DFT results

formula & case & theory & remark & cross section at the 1st of 3 maxima in the O K-edge NEXAFS spectrum [Mb] & σ_abs at O K-edge peak 2 of 3 [Mb] & O K-edge XANES peak cross-section (peak 3 of 3) [Mb] \\
\hline
low-density a-InGaZnO4 (ρ = 5.24 g/cm³) & O atom (neighbours Ga at 1.94 Å (which has 5 O), Zn at 1.97 Å (4 O), Zn at 2.09 Å (4 O), In at 2.16 Å (5 O)), defect-free, quenched sample 1, 1 eV broadening, energy scale calibrated to ZnO's measured peak & r²SCAN with a full core hole & not checked against measurements; a learned potential made the glass & 1.17 & 0.67 & 0.91 \\